Calculated properties

- Zr2InN [P63/mmc], Hf substituting for Zr, 1 in 16: r2SCAN lattice parameter a 3.287 angstrom, c 14.91 angstrom, ⟨d<sub>NN</sub>⟩ (dopant site, 3-fold coordination) 2.216 angstrom, ΔV<sub>atom</sub>/V<sub>atom</sub> -0.304 %